r²SCAN run on c-indium(III) oxide, Si–Si complex (Si_In–Si_In), charge +2, C1 symmetry, atom: the defect's Si with the longer distance to its nearest O, with 4 O as neighbours (remark: further local modes may be missing) finished: Einstein frequency along the stiffest axis (all other atoms fixed) = 607 cm⁻¹, single-atom vibrational frequency along the axis of intermediate stiffness with all other atoms frozen = 559 cm⁻¹, Einstein wavenumber along the softest principal axis (all other atoms fixed) = 511 cm⁻¹
r²SCAN run on α-tin monoxide in P4/nmm, N–F complex (N_O–F_O), charge 0, C2 symmetry, atom: the defect's F, with 4 Sn, 3 O and 1 N as neighbours finished: Einstein frequency along the stiffest axis (all other atoms fixed) = 292 cm⁻¹, single-atom vibrational frequency along the axis of intermediate stiffness with all other atoms frozen = 280 cm⁻¹, Einstein wavenumber along the softest principal axis (all other atoms fixed) = 160 cm⁻¹